Computed values

At the DFT-PBE level, α-Al2S3 (P61) (+1% biaxial strain in the (0001) plane) shows a min. optical phonon freq. at Γ (imag. as negative) of 58.17 cm^-1 and a mean high-frequency relative permittivity of 4.851.
At the PET-OMat-S (machine-learned potential) level, BiGaGeS4 (I-4m2) shows a min. optical phonon freq. at Γ (imag. as negative) of -168.0 cm^-1.
At the DFT (LDA) level, S3W (P4/nmm) shows a min. optical phonon freq. at Γ (imag. as negative) of -96.00 cm^-1.
At the PET-OMat-S (machine-learned potential) level, Fe2Pt3Mn3 (P-4m2) (remark: not the ground state) shows a min. optical phonon freq. at Γ (imag. as negative) of 73.97 cm^-1.
At the MEAM (force field) level, Al3Mg (Cmmm) ((001)-plane biaxial strain: +3%) shows a min. optical phonon freq. at Γ (imag. as negative) of 118.0 cm^-1.
According to MACE-MPA-0 (machine-learned potential), CoGe2Ni3Si2 (Pm) has a min. optical phonon freq. at Γ (imag. as negative) of 122.8 cm^-1.
At the PET-OMAD-S (machine-learned potential) level, ordered Y3Sc0.5Ga0.5N4 (C2/m) shows a min. optical phonon freq. at Γ (imag. as negative) of -59.82 cm^-1.
At the PET-MAD-S 1.6 (machine-learned potential) level, BrCaPSr (P4/mmm) shows a min. optical phonon freq. at Γ (imag. as negative) of 74.45 cm^-1.